| Crystal | Symmetry | Case | Method | Remark | Surface energy per unit area [J m-2] |
|---|---|---|---|---|---|
| rhombohedral Co5 Te6(10-11) surface | R-3, no. 148 | 5.4 Å film | PBEsol | - | 0.61 |
| C40 TaGe2(0001) surface | P6422, no. 181 | 6.7 Å film | PET-OMat-S (machine-learned potential) | doubtful | 1.51 |
| trigonal ordered Pb2CdSe2.5Te0.5(10-10) surface | P-3m1, no. 164 | 11.0 Å film | PET-OMAD-S (machine-learned potential) | - | 0.42 |
| orthorhombic ordered La2S0.5Se2.5(100) surface | Immm, no. 71 | 4.3 Å film | PBEsol | - | 0.62 |
| orthorhombic Co3 Si4 Zr2(110) surface | Cmce, no. 64 | 7.2 Å film | HSE12 | doubtful: it includes the strain energy of another functional's geometry | 2.50 |
| tetragonal Ru1 V7(100) surface | I4/mmm, no. 139 | 8.4 Å film | r²SCAN+SOC | doubtful: it includes the strain energy of another functional's geometry | 2.82 |
| hexagonal ordered Ba0.5Ca0.5As(11-20) surface | P-6m2, no. 187 | 11.8 Å film | rev-vdW-DF2 | doubtful: it includes the strain energy of another functional's geometry | 0.87 |
| orthorhombic Cu1 La2 Mg4 Pt1(010) surface | Amm2, no. 38 | 4.3 Å film | PBEsol | - | 0.97 |
| tetragonal Ag1 Au4 Mn1(101) surface | P4/mmm, no. 123 | 6.3 Å film | BEEF-vdW | not the ground state; doubtful: it includes the strain energy of another functional's geometry | 1.04 |
| tetragonal Ru1 Ta5(110) surface | P4/mmm, no. 123 | 4.5 Å film | r²SCAN+SOC | doubtful: it includes the strain energy of another functional's geometry | 2.76 |
| tetragonal Ni1 Pd2(100) surface | I4/mmm, no. 139 | 6.8 Å film | HSE06 | doubtful: it includes the strain energy of another functional's geometry | 1.44 |
| Nb3CN2 | P21 | (110) surface, 8.8 Å film | r²SCAN | - | 2.88 |